DFT results

Within r2SCAN, Mn segregated to the Σ3 (112)[1-10] coherent twin STGB in body-centred cubic Mo (occupying Mo lattice sites, 2.74 solutes per nm²) (remark: the functionals differ on the solute's moment) is found to have a m_Mn, magnetic moment of the Mn solute of 3.37 μ_B. Mn on the Si site at the (110) twin boundary in MnP-type NiSi (solute coverage of 1.47 nm⁻²) was studied in LDA, where its m_Mn, magnetic moment of the Mn solute equals 3.21 μ_B.